Calculated properties

Q: What does r2SCAN+rVV10 give for tetragonal ZnCu<sub>2</sub>SiTe<sub>4</sub> (I-4, #82)?
A: The magnetic moment per atom is 0.00 μB per atom.